{"compound": "SrAu2Ga", "space_group": "Pnma", "system": "compare: mixture", "method": "PBEsol", "electronic band gap from the PBE functional revised for solids (PBEsol) [eV]": 0.00}